DFT results

Compound, Space group, Theory, a-axis length [Å], Unit-cell parameter b [Å], Lattice constant c [Å], Density [g/cc], Average nearest-neighbor distance [Å], Lattice parameter β (conventional cell) [deg]
V2SeS, "C2/m, no. 12", PBEsol, 13.48, 3.212, 5.700, 6.301, 2.357, 114.5